formula	symmetry	system	method	remark	result
L10 PtZn	P4/mmm	-	r2SCAN+rVV10//rev-vdW-DF2	not checked against measurements	harmonic free energy of formation at 200 °C -0.611 eV/atom; harmonic free energy of formation at 300 °C -0.607 eV/atom; harmonic free energy of formation at 400 °C -0.604 eV/atom
180° domain wall on the (112̄0) plane in wurtzite Al₀.₉₁₇In₀.₀₈₃N	-	armchair IDB, one random alloy configuration, 240 sites	r2SCAN+rVV10	-	lattice constant a (of a single domain) 3.137 Å; lattice constant c (of a single domain) 5.040 Å
clean NiSi(010) surface (indexed in Pnma with b as the shortest axis)	-	surface Si atom (bonded to 4 Ni and Si, and to N of the adsorbate; level with the adsorbate-free surface's top heavy atom) beside intact adsorbed N2O, surface coverage 0.89 nm⁻²	RPBE ΔSCF on r2SCAN+rVV10 geometries	its lab check passed, but had no case like this; the thin slab distorts; the surface is metastable, as it has a lower form; at best metastable, as a reacted form is lower; a bond of the surface opens	core-level Si 2p3/2 binding energy (from the Fermi level, calibrated to one measured line) 99.64 eV; core-level Si 2p3/2 binding-energy shift (relative to the substrate's own line) -0.04 eV
Ge(111) surface with Cl termination	-	reaction GeH4(g) + Cl* → H* + GeH3Cl(g) (exchange with a surface group; the two bonds swap partners) at a surface Ge atom, periodic surface cell, 1.25 nm²	RPBE//r2SCAN+rVV10	not checked against measurements	activation barrier (from the adsorbed state) 2.22 eV; transition-state energy (relative to the separated reactants) 2.30 eV; reverse barrier (from the adsorbed products) 2.41 eV; overall barrier (largest rise from any state to a later one, desorption included) 2.30 eV